First-principles data

With r2SCAN+U+rVV10, we obtain for NaNi2AlO6 (space group P2/m) a computed E_gap of 1.94 eV.
Calculations on Co2Te2BrCl (space group Pmm2) with r2SCAN+rVV10 yield a computed E_gap of 0.00 eV.
With hybrid DFT (HSE06), we obtain for InAlSb2 (space group Pna2_1) a computed E_gap of 1.23 eV.
With hybrid DFT (HSE06), we obtain for Y3AlO6 (space group Pnma) a computed E_gap of 5.87 eV.
Calculations on KBa2O(AsO4) (space group I4/mcm) with hybrid DFT (HSE06) yield a computed E_gap of 3.75 eV.
Calculations on Ba2Ca13Pt6In3 (space group C2/m) with DFT (PBEsol) yield a computed E_gap of 0.00 eV.
With r2SCANh, we obtain for NiHfW3O12 (space group R-3) a computed E_gap of 4.63 eV.
With DFT (r2SCAN), we obtain for UMn2Si2 (space group I4/mmm) a computed E_gap of 0.00 eV.
Calculations on Lu2Ge2O7 (space group P41212) with hybrid DFT (HSE06) yield a computed E_gap of 5.65 eV.
Calculations on Ba3CaCu5Ag (space group P2_1/m) with DFT (r2SCAN) yield a computed E_gap of 0.00 eV.
With hybrid DFT (HSE06), we obtain for Cs2Rb3Na2Ag8V5O20 (space group I222) a computed E_gap of 3.09 eV.
Calculations on RbMg6(BF4)F12 (space group C2/m) with hybrid DFT (HSE06) yield a computed E_gap of 8.66 eV.
With hybrid DFT (HSE06), we obtain for MgS5Cl4 (space group P1) a computed E_gap of 2.95 eV.
With DFT (r2SCAN), we obtain for Pt2Ge (space group P-3) a computed E_gap of 0.00 eV.
With hybrid DFT (HSE06), we obtain for sulvanite-type Cu3VSe4 a computed E_gap of 1.73 eV.
With hybrid DFT (HSE06), we obtain for CuAlSi2P4 (space group I-4) a computed E_gap of 1.62 eV.